{"compound": "amorphous InGaZnO4 of low density (4.75 g/cm³)", "system": "Ga atom (neighbours O at 1.84, 1.85, 1.89 and 2.02 Å; nearest metal Zn at 2.78 Å; 2.25 Å from the defect) at an O vacancy with one H 4.1 Å away (charge 0; as H on metal; the missing O was bonded to 1 In and 2 Ga; the metals nearest to the vacant site are In at 1.7 Å, Ga at 2.3 Å, Zn at 2.3 Å, Zn at 3.8 Å and Ga at 3.8 Å)", "method": "r2SCAN meta-GGA", "remark": "a learned potential made the glass; this form is never the stable one in HSE06", "spin-up minus spin-down s-electron count in the atomic PAW sphere [electrons]": 0.002, "p component of the local spin magnetization in the PAW sphere [electrons]": 0.013, "on-site d spin population (PAW sphere) [electrons]": 0.011}